First-principles data

We ran LDA on wurtzite-type AlN with calcium substituted on 16.7% and silicon on 16.7% of the cation sites ((0001) film at -1% biaxial strain, one quasi-random Al32Ca8Si8N48 cell) (remark: the same calculation in r2SCAN+rVV10 missed its lab check; functionals disagree widely) and found that its kt² is 4.1 %.